Calculated properties

We ran r2SCAN+rVV10//rev-vdW-DF2 on SiI3N(C(CH3)(NCH3))(CH3)* → Me-amd* + SiI3* on the Co/Si-terminated CoSi2(110) surface (Me-amd: N,N'-dimethylacetamidinate) (remark: not checked against measurements; a lower, chelated state may have been missed) and found that its surface reaction energy ΔE, each adsorbate in its own cell is -2.13 eV. When a Cl atom (in C2H6ClSi; bonded to Si, and to Si of the surface) of reacted SiMe3Cl (split into C2H6ClSi (on C and Si) and CH3 (on Si)) on clean 4H-SiC (11-20) (0.93 nm⁻² coverage) is calculated with r2SCAN ΔSCF on r2SCAN+rVV10 geometries (remark: not checked against measurements; other products may be lower), the Cl 2p3/2 XPS chemical shift from Cl bound to Si in gas-phase chlorotrimethylsilane (TMSCl) is 0.54 eV, the initial-state part of the Cl 2p3/2 shift (relative to Cl bonded to Si in gaseous SiMe3Cl) is 2.53 eV and the final-state (screening) part of the Cl 2p3/2 shift (relative to Cl bonded to Si in gaseous SiMe3Cl) is -1.99 eV. When polar orthorhombic (Pca21) ZrO2 with Mg on 3.12% of the cation sites and Ta on 6.25% of the cation sites (stress-free, one quasi-random Zr29Ta2MgO64 cell, uniform polarization reversal with the polar and spacer layers swapping roles) is calculated with DFT (PBEsol) (remark: not checked against measurements), the ΔE(reversed − initial), same dopant site occupancy is -1.1 meV per formula unit and the c-axis spontaneous polarization, half the polarization change on switching is 54.1 μC/cm². We ran CCSD(T)//ωB97X-D3(BJ) on the gas-phase ligand exchange TaCl5 + In(CH3)3 → Ta(CH3)Cl4 + In(CH3)2Cl (remark: not checked against measurements) and found that its enthalpy of reaction at 298 K is -32.4 kJ/mol. We ran CCSD(T)//ωB97X-D3(BJ) on dissociative electron attachment to gas-phase TiCl4(CO) yielding Cl⁻ and TiCl3(CO) (remark: not checked against measurements; some of this molecule's thresholds have a large triples correction) and found that its thermochemical threshold at 0 K is -0.08 eV. When aqueous Si-N scission of Si(NH2)2(OH)-N(SiH3)2 (SiN cluster model) by 2 HF (1 M pre-complexed etchant, +3 explicit H2O, associative route) is calculated with ωB97M-V/SMD//B3LYP-D4 (remark: this method missed its lab check; the change with temperature is unreliable; probably overstates the barrier, as another protonated group would leave first; ωB97M-V's Si-N barriers are far below those from measured etch rates), the effective activation Gibbs energy at 80 °C (maximum rise above the lowest preceding minimum, reactants included) is 81.1 kJ/mol and the per-bond log10 TST rate (rate in s⁻¹) for 1 M preassociated etchant at T = 80 °C is 0.9. We ran PBEsol ΔSCF on r2SCAN+rVV10 geometries on an N atom (in CH5GaN; bonded to 2 H and Ga; accepting 2 H bonds from N) of the adsorbed product of the step N-GaMe2* + NH3 → N-GaMe(NH2)* + CH4 (earlier: GaMe3 binds at N-H and loses Me as CH4) on (NH2 + H)/GaN(10-10) (one Ga-NH2 bond per top Ga, one N-H bond per top N) (1.01 nm⁻² coverage) (remark: its lab check passed, but had no case like this; the product may have lower forms) and found that its N 1s binding energy (referenced to the vacuum level of the adsorbate-free surface, calibrated to one measured line) is 402.07 eV and its EB(N 1s) − EB(substrate N 1s) is 0.83 eV. We ran r2SCAN+rVV10 on the reaction W-O + HCl → W-Cl + H-O of one molecule with one W-O bond in WO3 with an amorphous structure (representative 1.69 Å W–O bond, attacked W with 5 O neighbours, leaving O with 1 W neighbours) (remark: this method missed its lab check on reaction energies; a learned potential made the glass; its cells are open ones, with large voids; the search is unsure in glasses with a metal; the attacked bond doesn't fully break) and found that its overall reaction energy from the free gas molecule and guest-free glass to the product (negative if downhill) is -0.25 eV.